Computed values

r2SCAN+rVV10 gives BuSH adsorbed on dried amorphous SiO2, with strained, exposed Si and 1.4 free OH per nm² (molecularly adsorbed at 0.69 per nm²) (remark: this method missed its lab check; one small patch, and a learned potential made the glass; the surface is metastable, as it has a lower form) an adsorption energy (negative if bound) of -1.19 eV. r2SCAN+rVV10 predicts that Hf(NEt2)4 adsorbed on bare Mo(110) (molecularly adsorbed at 0.65 per nm²) (remark: this method missed its lab check) has an adsorption energy (negative if bound) of -3.12 eV. r2SCAN+rVV10 gives (benzene)(1,3-cyclohexadiene)ruthenium adsorbed on Ru(0001), with a full layer of H in fcc hollows (molecularly adsorbed at 0.99 per nm²) (remark: not checked against measurements) an adsorption energy (negative if bound) of -0.75 eV. RPA@PBEsol//r2SCAN+rVV10 predicts that Mo(CO)₆ on the bare p(2×2)-reconstructed Si(100) surface with buckled dimers (molecularly adsorbed at 0.85 per nm²) (remark: not checked against measurements; at best metastable, as a reacted form is lower in r2SCAN+rVV10) has an adsorption energy (negative if bound) of -0.47 eV. rev-vdW-DF2//r2SCAN+rVV10 predicts that Al(OiPr)3 adsorbed on hydroxylated α-Al2O3(0001), with 15.3 bridging OH per nm² (molecularly adsorbed at 0.73 per nm²) (remark: not checked against measurements; counts from the monomer, though the vapour can be largely dimers) has an adsorption energy (negative if bound) of -2.75 eV. HSE06-D3//r2SCAN+rVV10 predicts that SiPh(OMe)3 adsorbed on amorphous HfO2 with 6.7 OH per nm² (molecularly adsorbed at 0.42 per nm²) (remark: not checked against measurements; one small patch, and a learned potential made the glass) has an adsorption energy (negative if bound) of -1.71 eV.